First-principles data

- C13H8N2O5 (Fdd2, #43): r2SCAN+rVV10 shifted to the HSE06 gap direct-transition absorption onset at α = 1 × 10⁴ cm⁻¹ 3.60 eV, computed offset of the absorption onset above the band gap 0.18 eV, direct-transition absorption onset at α = 10 × 10⁴ cm⁻¹ 4.00 eV, direct absorption coefficient at 589 nm 0.00 per μm, ideal solar cell efficiency for a 0.5 μm thick absorber with direct absorption only 0.8 %
- zinc(II) sulfide (P63mc, #186): r2SCAN shifted to the HSE06 gap direct-transition absorption onset at α = 1 × 10⁴ cm⁻¹ 3.41 eV, computed offset of the absorption onset above the band gap 0.02 eV, direct-transition absorption onset at α = 10 × 10⁴ cm⁻¹ 4.57 eV, direct absorption coefficient at 589 nm 0.00 per μm, ideal solar cell efficiency for a 0.5 μm thick absorber with direct absorption only 1.6 %